Simulation summary

At the r2SCAN on HSE06 geometries level, zinc incorporated on the boron sublattice in boron nitride (BN) (F-43m) (charge +1, spin 1, about C3v symmetry, nucleus: B with 4 N at 1.56 to 1.57 Å, 2.8 Å from the atom with the most spin, mean of 3 alike) (remark: in a test radical the isotropic part was over 25% off the all-electron value) shows an isotropic component of the boron-11 hyperfine interaction of -2.38 MHz and a ¹¹B anisotropic hyperfine constant b (A∥ = a + 2b) of 0.22 MHz.